{"formula": "ZnMnNa2Sb2", "sg": "P-4m2", "case": "+1% isotropic strain within the (001) plane", "xc": "SevenNet-0 (machine-learned potential)", "energy relative to the unstrained cell [meV/atom]": 0.569, "mean in-plane stress, positive in tension [GPa]": 0.357}
{"formula": "Li4AsI", "sg": "I4/mmm", "xc": "PET-OMAD-S (machine-learned potential)", "volume [Å³/atom]": 21.9}
{"formula": "CoFeC2O6", "sg": "R-3", "case": "-2.4% isotropic strain within the (0001) plane", "xc": "SevenNet-l3i5 (machine-learned potential)", "energy relative to the unstrained cell [meV/atom]": 8.237, "mean in-plane stress, positive in tension [GPa]": -5.617}
{"formula": "Ti2Y2O3S3", "sg": "P-4m2", "case": "pressurized to 7.5 GPa", "xc": "GGA-PBEsol", "lattice constant a [Å]": 3.608, "lattice constant c [Å]": 11.90, "density [g/cm³]": 4.477, "mean distance to the nearest neighbour [Å]": 2.172, "shortest distance from Ti to its first shell of neighbours [Å]": 1.868, "longest distance from Ti to its first shell of neighbours [Å]": 2.313}
{"formula": "WHfN2", "sg": "P-6m2", "case": "pressurized to 4 GPa", "xc": "r²SCAN", "density of states within about 0.2 eV of the Fermi level [states/eV per atom]": 0.203, "mean Fermi velocity [10⁵ m/s]": 2.879}
{"formula": "SnGeSi2O8", "sg": "P1", "case": "(001) in-plane biaxial strain of +1%, no out-of-plane cell relaxation", "xc": "LDA", "hole mass (harmonic mean over directions) [m_e]": 2.581, "energy relative to the unstrained cell [meV/atom]": 0.414, "mean in-plane stress, positive in tension [GPa]": 0.422}
{"formula": "NbCr4N5", "sg": "Immm", "xc": "GGA-PBE", "net moment [μB/atom]": 0.98}
{"formula": "Ag5PBr2", "sg": "R-3m", "xc": "MACE-MPA-0 (machine-learned potential)", "bulk modulus [GPa]": 38}